Calculated properties

compound & case & functional & remark & result \\
\hline
amorphous SiO2 with 4.1 OH per nm² & reaction O-H* + Ru(tmm)(CO)3 → O-Ru(CO)3(tmm·H)* (Ru(tmm)(CO)3 = tricarbonyl(trimethylenemethane)ruthenium) at a full inhibitor layer of HCOOH (bound by HCOOH + OH* → CHO2* + H2O; 4.1 per nm²), less one molecule per cell,, 1.45 nm² cell & optB88-vdW//r²SCAN+rVV10 & not checked against measurements; one patch of a glass that a learned potential made; the slab has a lower form & apparent activation energy relative to the separated reactants 0.57 eV; transition-state energy relative to the adsorbed state 1.31 eV; transition-state energy difference between the inhibited and uninhibited surfaces (inhibited − uninhibited, each at its best site) 0.67 eV; E(adsorbed products) − E(separated reactants) -0.30 eV \\
a-Si3N4 with 4.3 NH2/nm² and 4.3 NH/nm² & reaction [C5H7O2]* + HfI4 → I* + [C5H7O2]HfI3 at a full inhibitor layer of acetylacetone (enol) (bound by Hacac + NH2* → C5H7O2* + NH3; 3.4 per nm²), less one molecule per cell,, 1.16 nm² of surface per supercell & HSE06-D3(BJ)//r²SCAN+rVV10 & not checked against measurements; its edge-sharing tetrahedra may be unusually reactive; one patch of a glass that a learned potential made; the slab has a lower form & apparent activation energy relative to the separated reactants 0.28 eV; transition-state energy relative to the adsorbed state 2.06 eV; E(adsorbed products) − E(separated reactants) -1.52 eV; net reaction energy with reactants and products at infinite separation -0.51 eV \\
bare Ru(0001) & reaction [C2H3O2]* + Hf(MeCp)2Me(OMe) → Me* + [C2H3O2]Hf(MeCp)2(OMe)* (Hf(MeCp)2Me(OMe) = methoxo(methyl)bis(methylcyclopentadienyl)hafnium) at a full inhibitor layer of acetic acid (bound by AcOH → C2H3O2* + ½ H2; 7.6 per nm²), less one molecule per cell,, 1.57 nm² cell & rev-vdW-DF2//r²SCAN+rVV10 & not checked against measurements; a higher saddle may lie on the way; an unconfirmed saddle & apparent activation energy relative to the separated reactants 2.12 eV; transition-state energy relative to the adsorbed state 2.63 eV \\
W (110), bare & reaction [C5H4N]* + Mo(PhEt)2 → [C5H4N]Mo(PhEt)* + PhEt (Mo(PhEt)2 = bis(ethylbenzene)molybdenum) at a full inhibitor layer of pyridine (bound by pyridine → C5H4N* + ½ H2; 4.7 per nm²), 1.48 nm² of surface per supercell & optB88-vdW//r²SCAN+rVV10 & not checked against measurements; a structure isn't fully relaxed; from a constrained structure, not a true saddle & apparent activation energy relative to the separated reactants 4.28 eV \\